DFT results

| compound | space group | functional | DOS near E_F (about ±0.2 eV) [states/eV per atom] | basal-plane ρλ [10⁻¹⁶ Ω m²] |
|---|---|---|---|---|
| tetragonal intermetallic SrIn2 | P4/nmm, no. 129 | DFT (r2SCAN) | 0.230 | 27.84 |